{"compound": "Cu2 O3 Si1", "space_group": "No. 36", "system": "(100) biaxial strain, ε = -0.8%", "method": "r²SCAN+D3(BJ)", "energy relative to the unstrained structure [meV/atom]": 0.930, "average in-plane stress (tensile positive) [GPa]": -1.205}